Crystal, Symmetry, Case, Functional, Remark, Formation enthalpy [eV]
Nb4AgSnC2, P-6m2, "neutral Ag vacancy, 32-atom cell, from the pure elements", PBEsol, -, 1.8
trigonal ordered TaMoS1.5Se2.5, "P3m1, no. 156", "neutral Ta antisite on the Mo site (site 2 of 2), 36-atom cell, from the pure elements", PET-OMat-S (machine-learned potential), doubtful: it includes the strain energy of another functional's geometry, -0.3
trigonal Nb2Ru, "P-3m1, no. 164", "neutral Nb monovacancy (next to 2 Nb and 6 Ru), 54-atom cell, Ru-rich", PET-OMat-S (machine-learned potential), -, 2.3
tetragonal Nb2AlSb3, "P-4m2, no. 115", "neutral interstitial He, 24-atom cell, from the pure elements", r²SCAN+SOC, doubtful: it includes the strain energy of another functional's geometry, 2.8
tetragonal Ti8Sn, "I4/mmm, no. 139", "neutral Ti monovacancy (next to 1 Sn and 11 Ti), 27-atom cell, Sn-rich", PBEsol, -, 2.3
monoclinic ordered TiSnS2.5Se1.5, "Cm, no. 8", "neutral Sn antisite on the Se site (next to 2 Sn and 1 Ti), 24-atom cell, from the pure elements", SevenNet-l3i5+D3(BJ) (machine-learned potential), -, 0.0
tetragonal La2Rh4ZnGa3, "P-4m2, no. 115", "neutral Rh monovacancy (site 2 of 3), 30-atom cell, from the pure elements", r²SCAN+rVV10+SOC, doubtful: it includes the strain energy of another functional's geometry, 2.0
FeCl4, Cmmm, "neutral Fe vacancy, 40-atom cell, Fe-rich", HSE06, doubtful: it includes the strain energy of another functional's geometry, 3.8
orthorhombic SrCo2Ga3, "Cmcm, no. 63", "neutral Co self-interstitial, 24-atom cell, from the pure elements", r2SCAN, -, 2.2
rhombohedral LaScFe2O6, "R3, no. 146", "neutral La monovacancy, 40-atom cell, from the pure elements", AM05, doubtful: it includes the strain energy of another functional's geometry, 7.9
BaLaRu2Ge2, P4mm, "neutral Ge vacancy (site 2 of 2), 24-atom cell, from the pure elements", PET-OMAD-S (machine-learned potential), -, 3.4
BaIr2PdGa4, R-3m, "neutral Ga vacancy (13-fold site), 32-atom cell, from the pure elements", HSE06, doubtful: it includes the strain energy of another functional's geometry, 2.3
monoclinic ordered Sc0.25In0.25Ga0.5N, "C2/m, no. 12", "neutral Ga monovacancy, 32-atom cell, from the pure elements", AM05, doubtful: it includes the strain energy of another functional's geometry, 5.3
triclinic SrHfV2O8, "P-1, no. 2", "neutral O monovacancy (site 2 of 3), 36-atom cell, from the pure elements", PBEsol, -, 5.1
Cu2ZnSiSe3Te, Cm, "neutral Cu-on-Te antisite, 32-atom cell, from the pure elements", HSE06, doubtful: it includes the strain energy of another functional's geometry, 2.9
trigonal ordered Hf0.4Zr0.4Ti0.2Se2, "P3m1, no. 156", "neutral Zr antisite on the Hf site (site 1 of 2), 45-atom cell, from the pure elements", rev-vdW-DF2, doubtful: it includes the strain energy of another functional's geometry, 0.0
tetragonal ordered W0.5Mo0.5Si, "P4mm, no. 99", "neutral Mo antisite on the W site, 32-atom cell, from the pure elements", r²SCAN+SOC, doubtful: it includes the strain energy of another functional's geometry, -0.3
CaPd2Sn, P63/mmc, "neutral Pd vacancy, 32-atom cell, from the pure elements", rev-vdW-DF2, doubtful: it includes the strain energy of another functional's geometry, 0.9
hexagonal CuZn15, "P-6m2, no. 187", "neutral Zn monovacancy (site 3 of 5), 48-atom cell, Zn-rich", SevenNet-l3i5 (machine-learned potential), -, 0.3
tetragonal Mg2PdBi, "P4/mmm, no. 123", "neutral Pd antisite on the Bi site, 32-atom cell, from the pure elements", r²SCAN+SOC, doubtful: it includes the strain energy of another functional's geometry, -1.3
tetragonal CaScIn6, "P4/mmm, no. 123", "neutral Sc monovacancy, 32-atom cell, from the pure elements", PBEsol, -, 1.7
tetragonal La2Cu3GaGe4, "P-4m2, no. 115", "neutral Ga antisite on the Ge site (site 2 of 3), 30-atom cell, from the pure elements", BEEF-vdW, doubtful: it includes the strain energy of another functional's geometry, -0.1
tetragonal Ru2NiCu, "P4/mmm, no. 123", "neutral Cu antisite on the Ru site, 36-atom cell, from the pure elements", HSE06, doubtful: it includes the strain energy of another functional's geometry, -0.5
rhombohedral Sc2Mn3Al, "R-3m, no. 166", "neutral Mn monovacancy, 24-atom cell, from the pure elements", r²SCAN+rVV10, -, 2.0